| Formula | Symmetry | Case | Functional | Remark | Fermi-surface average of vF [10⁵ m/s] | Spin polarization P close to the Fermi level [%] | Maximum atom-resolved spin moment [Bohr magnetons] |
|---|---|---|---|---|---|---|---|
| cubic Pd2HoCa | Fm-3m, No. 225 | (001) plane strained biaxially by -1.5% | PBE | not the ground state | 0.396 | -95.35 | 3.598 |